Formula	System	Functional	Remark	Mo 3d5/2 core-level binding energy relative to E$_{F}$ (calibrated against one experimental peak) [eV]	Binding energy offset of the molybdenum 3d5/2 photoemission peak from the substrate's own peak [eV]
pristine molybdenum (110) substrate	surface Mo atom (bonded to 10 Mo, and to F of the adsorbate; level with the adsorbate-free surface's top heavy atom; one of 2 alike) beside intact adsorbed hexafluorobutadiene, coverage = 0.89/nm2	PBEsol ΔSCF on r²SCAN+rVV10 geometries	its lab check passed, but had no case like this; at best metastable, as a reacted form is lower	227.77	-0.12